DFT results

| Formula | Space group | System | Theory | Remark | Result |
|---|---|---|---|---|---|
| Si(111) slab with every first-layer Si singly terminated by H | - | C atom (in C3H9Si; bonded to 3 H and Si; one of 3 alike) of the adsorbed product of the step Si-H* + SiMe3(NMe2) → Si-SiMe3* + HNMe2, adsorbed at a surface density of 0.87 × 10¹⁴ per cm² | r2SCAN on r2SCAN+rVV10 geometries | the product may have lower forms | Bader atomic charge q(C) in the electronic ground state -0.75 e; q_Bader(C) with the core hole (hole charge included) -1.41 e; number of electrons gained by the adsorbate on core-hole formation from Bader analysis, which overestimates the charge transfer 0.47 |
| α-cristobalite SiO2(101) with 4.9 single silanols per nm² | - | C atom (in C12H34N4Zr; bonded to 3 H and N; C-N 1.46 Å; one of 3 alike) of reacted Zr(NEtMe)4 (turned into C12H34N4Zr (with H2 from the slab, on O)), coverage 0.61 per nm² | r2SCAN on r2SCAN+rVV10 geometries | other products may be lower | Bader atomic charge q(C) in the electronic ground state 0.35 e; q_Bader(C) with the core hole (hole charge included) -0.77 e; number of electrons gained by the adsorbate on core-hole formation from Bader analysis, which overestimates the charge transfer 0.09; range (max − min) of C 1s shifts over like atoms in the initial-state approximation 0.35 eV |
| clean (110) surface of molybdenum | - | C atom (bonded to 3 H and N; one of 8 alike) of intact adsorbed Ti(NMe2)4, adsorbed at a surface density of 0.89 × 10¹⁴ per cm² | r2SCAN on r2SCAN+rVV10 geometries | - | Bader atomic charge q(C) in the electronic ground state 0.32 e; range (max − min) of C 1s shifts over like atoms in the initial-state approximation 0.50 eV |
| bare α-Al2O3(0001) | - | C atom (bonded to 3 H and C) of intact adsorbed Pt(MeCp)Me3, coverage 0.73 per nm² | r2SCAN on r2SCAN+rVV10 geometries | - | Bader atomic charge q(C) in the electronic ground state 0.01 e; q_Bader(C) with the core hole (hole charge included) -1.14 e; number of electrons gained by the adsorbate on core-hole formation from Bader analysis, which overestimates the charge transfer 0.07 |
| Ru(0001)-(2×2) with 0.25 ML of O in hcp sites | - | C atom (bonded to H and 2 C; one of 5 alike) of intact adsorbed PhSH, adsorbed at a surface density of 0.99 × 10¹⁴ per cm² | r2SCAN on r2SCAN+rVV10 geometries | at best metastable, as a reacted form is lower | Bader atomic charge q(C) in the electronic ground state 0.01 e; q_Bader(C) with the core hole (hole charge included) -1.25 e; number of electrons gained by the adsorbate on core-hole formation from Bader analysis, which overestimates the charge transfer 0.62; range (max − min) of C 1s shifts over like atoms in the initial-state approximation 0.18 eV |
| iridium monosilicide | Pnma | V_Ir–C complex, 3 Si and 1 Ir around the carbon atom | r2SCAN | - | q_Bader(C) -2.12 e; carbon atomic volume V from Bader partitioning 14.3 Å3 |
| bare a-InGaZnO4 surface | - | C atom (in C2H5Zn; bonded to 3 H and C) of reacted ZnEt2 (split into C2H5Zn (on O) and C2H5 (on In)), adsorbed at a surface density of 0.86 × 10¹⁴ per cm² | r2SCAN on r2SCAN+rVV10 geometries | one small patch, and a learned potential made the glass; other products may be lower | Bader atomic charge q(C) in the electronic ground state -0.01 e; q_Bader(C) with the core hole (hole charge included) -1.10 e; number of electrons gained by the adsorbate on core-hole formation from Bader analysis, which overestimates the charge transfer 0.13 |
| bare W(110) | - | C atom (in C5H5; bonded to H and 2 C, and to 2 W of the surface) of the adsorbed product of the step RuCp2 → Ru(C5H5)* + C5H5*, coverage 0.88 per nm² | r2SCAN on r2SCAN+rVV10 geometries | the product may have lower forms | Bader atomic charge q(C) in the electronic ground state -0.31 e; q_Bader(C) with the core hole (hole charge included) -1.22 e; number of electrons gained by the adsorbate on core-hole formation from Bader analysis, which overestimates the charge transfer 0.85 |